amorphous InGaZnO4 with a low mass density of 5.24 g cm⁻³, O atom (bonded to 1 In, 1 Ga and 1 Zn; 3.23 Å from the defect) at interstitial H (charge -1; as a hydroxyl; nearest metals Zn at 2.5 Å, In at 2.7 Å, In at 2.9 Å, Zn at 3.0 Å and In at 3.4 Å) by LAK on r2SCAN geometries (remark: such values missed their lab check; a learned potential made the glass; the structure isn't a minimum in HSE06; it may ionize in a larger cell; metals trap two of the electrons, and in HSE06 such forms are almost never as stable as charge +1) -> quadrupole coupling C_Q of ¹⁷O -2.11 MHz
amorphous In-Ga-Zn oxide (In:Ga:Zn = 2:3:1), O atom (bonded to 2 In and 1 Ga; to 3 In and 1 Ga without the defect; 2.13 Å from the defect) at an O vacancy (charge 0; the missing O was bonded to 1 In and 2 Ga; nearest metals In at 1.4 Å, Ga at 2.0 Å, Ga at 2.5 Å, Zn at 3.5 Å and Ga at 3.5 Å) by r2SCAN meta-GGA (remark: such values missed their lab check; a learned potential made the glass; the sign means little, as η is near 1) -> quadrupole coupling C_Q of ¹⁷O -4.21 MHz, field-gradient asymmetry η 0.96
In-Ga-O in the amorphous phase (In:Ga at. ratio 1:2), O atom (bonded to 1 In and 2 Ga at 1.87 to 2.10 Å), pristine, quenched model 2 by r2SCAN with semicore states (remark: such values missed their lab check; a learned potential made the glass) -> quadrupole coupling C_Q of ¹⁷O 5.16 MHz
amorphous 3:1:2 indium-gallium-zinc oxide, O atom (bonded to 2 In and 1 Ga; 3.82 Å from the defect) at interstitial H (charge -1; as a hydroxyl; nearest metals Zn at 2.3 Å, Zn at 2.5 Å, In at 2.6 Å, In at 2.6 Å and In at 2.9 Å) by r2SCAN meta-GGA (remark: such values missed their lab check; a learned potential made the glass; it may ionize in a larger cell; metals trap two of the electrons, and in HSE06 such forms are almost never as stable as charge +1; the sign means little, as η is near 1) -> quadrupole coupling C_Q of ¹⁷O 5.21 MHz, field-gradient asymmetry η 0.93